the elementary step SiHF* + * → SiF* + H* on Ir(211) was studied in harmonic transition-state theory on RPBE//rev-vdW-DF2 (remark: the saddle is mainly another motion than the bond's breaking), where its log10 of the forward rate constant in s⁻¹ (200 °C) equals 10.7, its log10 of the forward rate constant in s⁻¹ (300 °C) equals 11.0, its log10 of the forward rate constant in s⁻¹ (400 °C) equals 11.2 and its log10 of the backward rate constant in s⁻¹ (300 °C, per site at unit coverages) equals -1.8.

Within harmonic transition-state theory on r2SCAN+rVV10//rev-vdW-DF2, Si(CH₃)(CHCH₂)* → SiCHCH₂* + CH₃* on Cu(111) (remark: the same calculation in rev-vdW-DF2 missed its lab check on barriers) is found to have a log10 of the forward rate constant in s⁻¹ (200 °C) of -0.7, a log10 of the forward rate constant in s⁻¹ (300 °C) of 1.7, a log10 of the forward rate constant in s⁻¹ (400 °C) of 3.4 and a log10 of the backward rate constant in s⁻¹ (300 °C, per site at unit coverages) of 8.1.

Within harmonic transition-state theory on r2SCAN+rVV10//rev-vdW-DF2, the elementary step C₂H₆* → C₂H₅* + H* on β-Mo₂N(001) (Mo/N termination) (remark: the same calculation in rev-vdW-DF2 missed its lab check on barriers) is found to have a log10 of the forward rate constant in s⁻¹ (200 °C) of 5.5, a log10 of the forward rate constant in s⁻¹ (300 °C) of 6.6, a log10 of the forward rate constant in s⁻¹ (400 °C) of 7.4, a log10 of the backward rate constant in s⁻¹ (300 °C, per site at unit coverages) of 5.4 and a log10 of the reaction probability per collision from the gas (300 °C) of -4.5.

Ni(CO)₂* → Ni(CO)* + CO* on Ni-terminated δ-Ni₂Si(100) (b < a < c) was studied in harmonic transition-state theory on optB88-vdW//rev-vdW-DF2 (remark: the same calculation in rev-vdW-DF2 missed its lab check on barriers), where its log10 of the forward rate constant in s⁻¹ (200 °C) equals 12.2, its log10 of the forward rate constant in s⁻¹ (300 °C) equals 12.4, its log10 of the forward rate constant in s⁻¹ (400 °C) equals 12.5 and its log10 of the backward rate constant in s⁻¹ (300 °C, per site at unit coverages) equals 8.2.

Within harmonic transition-state theory on rev-vdW-DF2, the reaction Mo(CH3C(CH2)(CH3)N)((CH3)3CN)(N(CH3)2)2* → Mo((CH3)3CN)(N(CH3)2)2* + CH3C(CH2)(CH3)N* on Mo(110) (remark: this method missed its lab check on barriers; only an estimate, as no saddle converged) is found to have a log10 of the forward rate constant in s⁻¹ (200 °C) of 4.1, a log10 of the forward rate constant in s⁻¹ (300 °C) of 5.9, a log10 of the forward rate constant in s⁻¹ (400 °C) of 7.1 and a log10 of the backward rate constant in s⁻¹ (300 °C, per site at unit coverages) of -8.5.

the reaction Rh(cyclo[CH2CH2CHCHCH2CHCHCH])(EtCp)* → Rh(EtCp)* + cyclo[CH2CH2CHCHCH2CHCHCH]* on Rh(211) was studied in harmonic transition-state theory on RPBE//rev-vdW-DF2 (remark: close to its periodic image, so may depend on the cell's size; the barrier may be far too high, as the path may not begin at the reactant's lowest pose), where its log10 of the forward rate constant in s⁻¹ (200 °C) equals 6.0, its log10 of the forward rate constant in s⁻¹ (300 °C) equals 7.3, its log10 of the forward rate constant in s⁻¹ (400 °C) equals 8.2 and its log10 of the backward rate constant in s⁻¹ (300 °C, per site at unit coverages) equals -6.1.

Within harmonic transition-state theory on RPBE//rev-vdW-DF2, the reaction TiCp(NH)Cl2* → Ti(HCl)CpNCl* on N/Ti-terminated TiN(100) (remark: only an estimate, as no saddle converged) is found to have a log10 of the forward rate constant in s⁻¹ (200 °C) of -15.7, a log10 of the forward rate constant in s⁻¹ (300 °C) of -10.5, a log10 of the forward rate constant in s⁻¹ (400 °C) of -6.9 and a log10 of the backward rate constant in s⁻¹ (300 °C) of 8.7.

the reaction AlH(N(CH3)2)2* → Al(N(CH3)2)2* + H* on Al/Ni-terminated NiAl(110) was studied in harmonic transition-state theory on r2SCAN+rVV10//rev-vdW-DF2 (remark: the same calculation in rev-vdW-DF2 missed its lab check on barriers), where its log10 of the forward rate constant in s⁻¹ (200 °C) equals 12.8, its log10 of the forward rate constant in s⁻¹ (300 °C) equals 13.1, its log10 of the forward rate constant in s⁻¹ (400 °C) equals 13.1, its log10 of the backward rate constant in s⁻¹ (300 °C, per site at unit coverages) equals 12.2 and its log10 of the reaction probability per collision from the gas (300 °C) equals 0.0.

CH₂C* → CHC* + H* on the Al-terminated RuAl(100) surface was studied in harmonic transition-state theory on RPBE//rev-vdW-DF2, where its log10 of the forward rate constant in s⁻¹ (200 °C) equals 5.5, its log10 of the forward rate constant in s⁻¹ (300 °C) equals 6.8, its log10 of the forward rate constant in s⁻¹ (400 °C) equals 7.7 and its log10 of the backward rate constant in s⁻¹ (300 °C, per site at unit coverages) equals 6.5.

AlBrI₂* → AlBrI* + I* on the Al-terminated Al₃Ti(110) surface was studied in harmonic transition-state theory on r2SCAN+rVV10//rev-vdW-DF2 (remark: the same calculation in rev-vdW-DF2 missed its lab check on barriers), where its log10 of the forward rate constant in s⁻¹ (200 °C) equals 12.1, its log10 of the forward rate constant in s⁻¹ (300 °C) equals 12.2, its log10 of the forward rate constant in s⁻¹ (400 °C) equals 12.2, its log10 of the backward rate constant in s⁻¹ (300 °C, per site at unit coverages) equals 11.7 and its log10 of the reaction probability per collision from the gas (300 °C) equals 0.0.

Within harmonic transition-state theory on r2SCAN+rVV10//rev-vdW-DF2, the reaction Si2H6* → SiH3SiH2* + H* on Ni/Si-terminated NiSi(111) precovered with 1.9 acac per nm² (1.54 nm² cell, acac: acetylacetonate) (remark: the same calculation in rev-vdW-DF2 missed its lab check on clean surfaces' barriers; getting through the layer probably has a higher barrier; no saddle, as the path falls straight to the products) is found to have a log10 of the forward rate constant in s⁻¹ (200 °C) of 11.1, a log10 of the forward rate constant in s⁻¹ (300 °C) of 11.0, a log10 of the forward rate constant in s⁻¹ (400 °C) of 11.0, a log10 of the backward rate constant in s⁻¹ (300 °C, per site at unit coverages) of 1.6 and a log10 of the reaction probability per collision from the gas (300 °C, if the layer doesn't block it) of -0.6.

the elementary step MoF₆* + SiH₃* → MoF₅* + SiH₃F* on Si-terminated tetragonal MoSi₂(112) was studied in harmonic transition-state theory on rev-vdW-DF2 (remark: this method missed its lab check on barriers; the saddle is only one stage's, and another may be higher; DFT didn't follow the whole path), where its log10 of the forward rate constant in s⁻¹ (200 °C, per site at unit coverages) equals -5.0, its log10 of the forward rate constant in s⁻¹ (300 °C, per site at unit coverages) equals -2.0, its log10 of the forward rate constant in s⁻¹ (400 °C, per site at unit coverages) equals 0.1 and its log10 of the backward rate constant in s⁻¹ (300 °C, per site at unit coverages) equals -2.0.

Within harmonic transition-state theory on r2SCAN+rVV10//rev-vdW-DF2, the reaction CH3OH* → CH2OH* + H* on N-terminated ε-TaN(10-11) (remark: the same calculation in rev-vdW-DF2 missed its lab check on barriers) is found to have a log10 of the forward rate constant in s⁻¹ (200 °C) of 4.7, a log10 of the forward rate constant in s⁻¹ (300 °C) of 5.9, a log10 of the forward rate constant in s⁻¹ (400 °C) of 6.8, a log10 of the backward rate constant in s⁻¹ (300 °C, per site at unit coverages) of -0.2 and a log10 of the reaction probability per collision from the gas (300 °C) of 0.0.

Within harmonic transition-state theory on optB88-vdW//rev-vdW-DF2, the reaction Ta(Cp)* → Ta(cyclo[CCHCHCHCH])* + H* on Al-terminated Al3Ta(110) (remark: the same calculation in rev-vdW-DF2 missed its lab check on barriers) is found to have a log10 of the forward rate constant in s⁻¹ (200 °C) of -4.7, a log10 of the forward rate constant in s⁻¹ (300 °C) of -1.7, a log10 of the forward rate constant in s⁻¹ (400 °C) of 0.4 and a log10 of the backward rate constant in s⁻¹ (300 °C, per site at unit coverages) of 4.5.

the reaction CCCCC* → CCC* + C2* on Al/Rh-terminated RhAl(110) was studied in harmonic transition-state theory on rev-vdW-DF2 (remark: this method missed its lab check on barriers), where its log10 of the forward rate constant in s⁻¹ (200 °C) equals -5.8, its log10 of the forward rate constant in s⁻¹ (300 °C) equals -2.6, its log10 of the forward rate constant in s⁻¹ (400 °C) equals -0.4 and its log10 of the backward rate constant in s⁻¹ (300 °C, per site at unit coverages) equals 1.5.

Within harmonic transition-state theory on RPBE//rev-vdW-DF2, the reaction Ru(MeCp)* → Ru(cyclo[C(CH2)CHCHCHCH])* + H* on Ru(0001) is found to have a log10 of the forward rate constant in s⁻¹ (200 °C) of 1.8, a log10 of the forward rate constant in s⁻¹ (300 °C) of 3.6, a log10 of the forward rate constant in s⁻¹ (400 °C) of 4.9 and a log10 of the backward rate constant in s⁻¹ (300 °C, per site at unit coverages) of 7.7.

Within harmonic transition-state theory on rev-vdW-DF2, CH₂CHC(ads) → CHCHC(ads) + H(ads) on Si-terminated C54-phase TiSi₂(111) (remark: this method missed its lab check on barriers) is found to have a log10 of the forward rate constant in s⁻¹ (200 °C) of 6.0, a log10 of the forward rate constant in s⁻¹ (300 °C) of 7.3, a log10 of the forward rate constant in s⁻¹ (400 °C) of 8.1 and a log10 of the backward rate constant in s⁻¹ (300 °C, per site at unit coverages) of 6.1.

breakdown of CHNH already adsorbed on Hf/N-terminated HfN(100) into CH* and NH* was studied in harmonic transition-state theory on rev-vdW-DF2 (remark: this method missed its lab check on barriers; the program warned about an electronic state; a much lower path may exist), where its log10 of the forward rate constant in s⁻¹ (200 °C) equals -8.5, its log10 of the forward rate constant in s⁻¹ (300 °C) equals -4.7, its log10 of the forward rate constant in s⁻¹ (400 °C) equals -2.1 and its log10 of the backward rate constant in s⁻¹ (300 °C, per site at unit coverages) equals 3.3.

Within harmonic transition-state theory on RPBE//rev-vdW-DF2, the fragmentation of surface-bound SiI₃N(CH₃)₂ into N(CH₃)₂ and SiI₃ adsorbates on ZrSi₂(021) (Si as the terminating layer, unit cell edges c < a < b) (remark: the path may rise further; only an estimate, as no saddle converged; the reactant is unbound in this method, so this means little) is found to have a log10 of the forward rate constant in s⁻¹ (200 °C) of 13.0, a log10 of the forward rate constant in s⁻¹ (300 °C) of 13.1 and a log10 of the forward rate constant in s⁻¹ (400 °C) of 13.1.

the reaction Ti(N(CH3)2)3(Cp)* → Ti(CH3NCH2)(N(CH3)2)2(Cp)* + H* on Al-terminated γ-TiAl(110) was studied in harmonic transition-state theory on optB88-vdW//rev-vdW-DF2 (remark: the same calculation in rev-vdW-DF2 missed its lab check on barriers), where its log10 of the forward rate constant in s⁻¹ (200 °C) equals 2.2, its log10 of the forward rate constant in s⁻¹ (300 °C) equals 4.0, its log10 of the forward rate constant in s⁻¹ (400 °C) equals 5.2, its log10 of the backward rate constant in s⁻¹ (300 °C, per site at unit coverages) equals 2.7 and its log10 of the reaction probability per collision from the gas (300 °C) equals -6.7.

Within harmonic transition-state theory on RPBE//rev-vdW-DF2, CH₂CO* → CH₂* + CO* on W(110) is found to have a log10 of the forward rate constant in s⁻¹ (200 °C) of 6.6, a log10 of the forward rate constant in s⁻¹ (300 °C) of 7.8, a log10 of the forward rate constant in s⁻¹ (400 °C) of 8.6, a log10 of the backward rate constant in s⁻¹ (300 °C, per site at unit coverages) of 4.0 and a log10 of the reaction probability per collision from the gas (300 °C) of 0.0.

Within harmonic transition-state theory on r2SCAN+rVV10//rev-vdW-DF2, Co(cyclo-CCHCHCHCH)(CO)₂* → Co(CO)₂* + cyclo-CCHCHCHCH* on Co(0001) (remark: the same calculation in rev-vdW-DF2 missed its lab check on barriers; its magnetic state may differ from rev-vdW-DF2's) is found to have a log10 of the forward rate constant in s⁻¹ (200 °C) of 3.6, a log10 of the forward rate constant in s⁻¹ (300 °C) of 5.2, a log10 of the forward rate constant in s⁻¹ (400 °C) of 6.3 and a log10 of the backward rate constant in s⁻¹ (300 °C, per site at unit coverages) of 10.8.

Within harmonic transition-state theory on r2SCAN+rVV10//rev-vdW-DF2, SiCl₂F₂* → SiCl₂F* + F* on the Si-terminated TaSi₂(101̄2) surface (remark: the same calculation in rev-vdW-DF2 missed its lab check on barriers; the saddle is mainly another motion than the bond's breaking) is found to have a log10 of the forward rate constant in s⁻¹ (200 °C) of 4.3, a log10 of the forward rate constant in s⁻¹ (300 °C) of 5.6, a log10 of the forward rate constant in s⁻¹ (400 °C) of 6.5, a log10 of the backward rate constant in s⁻¹ (300 °C, per site at unit coverages) of 3.2 and a log10 of the reaction probability per collision from the gas (300 °C) of -7.8.

Within harmonic transition-state theory on r2SCAN+rVV10//rev-vdW-DF2, Co/Si-terminated CoSi(100): SiCl₂OC(CH₃)(CHC(CH₃)(O))* -> SiClOC(CH₃)(CHC(CH₃)(O))* + Cl* (remark: the same calculation in rev-vdW-DF2 missed its lab check on barriers; the slab's lower magnetic state isn't used) is found to have a log10 of the forward rate constant in s⁻¹ (200 °C) of 8.8, a log10 of the forward rate constant in s⁻¹ (300 °C) of 9.5, a log10 of the forward rate constant in s⁻¹ (400 °C) of 10.0 and a log10 of the backward rate constant in s⁻¹ (300 °C, per site at unit coverages) of 11.1.